| Crystal | Space group | System | Theory | Adsorption energy of OH by HSE06+D4 [eV] |
|---|---|---|---|---|
| tetragonal strontium copper oxide (SrCu₂O₄) | I4₁/amd | (001) facet, slab: large | the study of adsorption in HSE06+D4 (starting from r²SCAN's structures) | 2.14 |